Computed values

According to r2SCAN+rVV10, BaCu2TiS4 (space group P3121) has a cell volume per atom of 21.6 Å³ per atom.
At the r2SCAN level, CrMn4Si2 (space group Ibam) shows a calculated Eg of 0.00 eV.
According to r2SCAN, PdSiO3 (space group R-3) has a net magnetization of 0.00 μ_B/atom.
At the LAK level, Sr32Mg15SiP32 (space group Cm) shows a net magnetization of 0.00 μ_B/atom.
According to the study of adsorption in BEEF-vdW (on RPBE's structures), CoNi7 (111) (space group Fm-3m) has a BEEF-vdW ensemble uncertainty in the O adsorption energy of 0.21 eV.
According to HSE06, SrNiO3 (space group Pnma) has a calculated Eg of 3.26 eV.
According to r2SCAN+rVV10, AgInHfS4 (space group P4122) has a crystal density of 5.67 g/cc, an energy relative to competing phases of 7 meV per atom and a cohesive energy per atom of 4.62 eV atom⁻¹.
According to r2SCAN, IrCu (space group Fd-3m) has a net magnetization of 0.00 μ_B/atom.
At the r2SCAN level, ordered In0.2Al0.8 (space group P-3) shows a calculated Eg of 0.00 eV.
According to r2SCAN, Dy4IrAl (space group F-43m) (remark: 4f levels left out) has a calculated Eg of 0.00 eV.
According to HSE06, KMgAl3N4 (space group P-1) has a calculated direct gap Eg^dir of 4.80 eV, a crystal density of 3.11 g/cc and an energy relative to competing phases of 38 meV per atom.
At the r2SCAN+rVV10 level, NaGeSiN3 (space group Cc) shows a G of 84 GPa and an elastic modulus (E) of 216 GPa.